DFT results

Within PBEsol, Co$_{2}$AgSn$_{4}$ [R-3m] (remark: without LO-TO splitting) is found to have a highest Γ-point phonon frequency of 212 cm^-1.
Ti$_{2}$MnPt$_{2}$CuGa$_{2}$ [P-4m2] was studied in PBEsol (remark: without LO-TO splitting), where its highest Γ-point phonon frequency equals 291 cm^-1.
Within PET-OMat-S (machine-learned potential), Pb5ZnSe5Te [P3] (remark: without LO-TO splitting) is found to have a highest Γ-point phonon frequency of 170 cm^-1.
Pb2ErNbO6 [Fm-3m] was studied in MACE-MPA-0 (machine-learned potential) (remark: without LO-TO splitting), where its highest Γ-point phonon frequency equals 810 cm^-1.
Within PET-MAD-S 1.6+D3(BJ) (machine-learned potential), C$_{6}$H$_{5}$IN$_{2}$ [P-1] (remark: without LO-TO splitting) is found to have a highest Γ-point phonon frequency of 3210 cm^-1.
Within SevenNet-0 (machine-learned potential), Zr3TaCr8 [R3m] (remark: without LO-TO splitting) is found to have a highest Γ-point phonon frequency of 309 cm^-1.
FeTl$_{12}$ [Im-3] was studied in SevenNet-l3i5 (machine-learned potential) (remark: without LO-TO splitting), where its highest Γ-point phonon frequency equals 56 cm^-1.
Nb2AlN [P63/mmc] was studied in PBEsol (remark: without LO-TO splitting), where its highest Γ-point phonon frequency equals 624 cm^-1.
Within SevenNet-0 (machine-learned potential), Co$_{2}$PdNi$_{9}$ [P4/mmm] (remark: without LO-TO splitting) is found to have a highest Γ-point phonon frequency of 287 cm^-1.
C22H14N2 [P21/c] (at 3 GPa) was studied in rVV10 (remark: without LO-TO splitting), where its highest Γ-point phonon frequency equals 3423 cm^-1.
AgGaGeSe$_{4}$ [I-4] was studied in vdW-DF-C09 (remark: without LO-TO splitting), where its highest Γ-point phonon frequency equals 270 cm^-1.
Heusler MnPd$_{2}$Sb was studied in PBEsol (remark: without LO-TO splitting), where its highest Γ-point phonon frequency equals 165 cm^-1.
Within MACE-MPA-0 (machine-learned potential), Nb$_{10}$W [C2/m] (remark: without LO-TO splitting) is found to have a highest Γ-point phonon frequency of 220 cm^-1.
CoFeAs [F-43m] was studied in PBEsol (remark: without LO-TO splitting), where its highest Γ-point phonon frequency equals 303 cm^-1.
Within PET-OMAD-S (machine-learned potential), ordered MgS$_{0.4}$Se$_{0.2}$Te$_{0.4}$ [Cm] (remark: without LO-TO splitting) is found to have a highest Γ-point phonon frequency of 338 cm^-1.
FeBiO4 [I41md] was studied in PET-OMat-S (machine-learned potential) (remark: without LO-TO splitting), where its highest Γ-point phonon frequency equals 644 cm^-1.